formula, space group, method, result
Rh9 Ta2 W1, "P4/mmm, tetragonal", DFT (r2SCAN), DOS(EF) (with SOC) 0.48 per eV per atom; spin-orbit-corrected cohesive energy E_coh 6.34 eV per atom
Au1 Mg1 Pd1 Y1, "F-43m, cubic", DFT (r2SCAN), absorption cross section per unit volume of a small sphere in water from 400 to 700 nm 39 μm²/μm³; absorption cross section per unit volume of a small sphere in water from 700 to 1350 nm 2.2 μm²/μm³